DFT results

* monoclinic AlGaO<sub>3</sub> (P2<sub>1</sub>/m): hybrid DFT (HSE06) average of the 6 shortest interatomic distances from the Ga site 2.007 angstrom
* monoclinic GaInSc<sub>4</sub>N<sub>6</sub> (C2/m): DFT (r2SCAN) average of the 6 shortest interatomic distances from the Ga site 2.202 angstrom
* monoclinic ordered Ga<sub>2</sub>Se<sub>1.5</sub>Te<sub>1.5</sub> (Cm): HSE06+D3 average of the 6 shortest interatomic distances from the Ga site 2.785 angstrom
* monoclinic GaAgTe<sub>2</sub>O<sub>8</sub> (C2/m): DFT (r2SCAN) average of the 6 shortest interatomic distances from the Ga site 1.972 angstrom
* monoclinic GaAu (P2<sub>1</sub>/m), at the lattice parameters of AuSn: DFT-PBEsol average of the 6 shortest interatomic distances from the Ga site 2.888 angstrom
* AgGaSe2O8 (C2/m): hybrid DFT (HSE06) average of the 6 shortest interatomic distances from the Ga site 1.975 angstrom
* monoclinic ordered Sc<sub>0.75</sub>Ga<sub>0.25</sub>N (C2/m): DFT (r2SCAN) average of the 6 shortest interatomic distances from the Ga site 2.197 angstrom
* monoclinic Hf<sub>2</sub>Ga<sub>2</sub>O<sub>7</sub> (C2/m): hybrid DFT (HSE06) average of the 6 shortest interatomic distances from the Ga site 2.183 angstrom
* monoclinic InScGaN<sub>3</sub> (P2/m): hybrid DFT (HSE06) average of the 6 shortest interatomic distances from the Ga site 2.192 angstrom
* monoclinic GaSbTe<sub>3</sub> (P2<sub>1</sub>/m): DFT (r2SCAN) average of the 6 shortest interatomic distances from the Ga site 2.917 angstrom
* Ga2Te3 (P21/m): DFT (r2SCAN) average of the 6 shortest interatomic distances from the Ga site 2.910 angstrom